Computed values

the reaction SiCl2* → SiCl* + Cl* on Si-terminated Mo3Si(110) precovered with 11.8 O per nm², 1.35 nm² cell
functional: RPBE//rev-vdW-DF2
remark: the layer has a lower arrangement that the search missed; the saddle has no imaginary mode on a rigid slab; the surface itself rearranges; the layer rearranges into a higher form than its reference, and a lower one may exist
energy of the transition state less that on the clean surface, both relative to the gas: 0.94 eV